Calculated properties

According to transition-state theory on optB88-vdW//r²SCAN+rVV10, the reaction HfCl4 → HfCl3* + Cl* at a full inhibitor layer of 1,2-ethanedithiol (bound by ethanedithiol + OH* → C2H5S2* + H2O; 3.3 per nm²), less one molecule per cell, on amorphous HfO2 with 6.7×10¹⁴ OH/cm² (cell footprint 1.19 nm², gas pressure set to 10 Pa) (remark: not checked against measurements; from a constrained structure, not a true saddle; one patch of a glass that a learned potential made; the inhibitors move aside, over an unknown barrier; the product can fall back, so it assumes a further step that takes 1 s; the top may be a constrained point on the way into the layer; with estimated vibrations) has a log10(r_net / s⁻¹) per site at 150 °C, competing reactions neglected of -2.2, a log10(r_net / s⁻¹) per site at 250 °C, competing reactions neglected of -2.4 and a log10(r_net / s⁻¹) per site at 350 °C, competing reactions neglected of -4.1.